DFT results

At the r²SCAN+rVV10 level, fcc platinum(111)/hexagonal sodium arsenide (0001) (remark: this method failed a lab check: work of separation) shows a work of separation per unit area of 1.58 J m⁻².

At the r²SCAN+rVV10 level, Fddd TiGe2(010) on P6/mmm BaAg5(0001) shows a work of separation per unit area of 1.81 J m⁻², a shortest nearest-neighbor distance across the interface of 2.52 Å and a junction contact potential of 0.510 eV.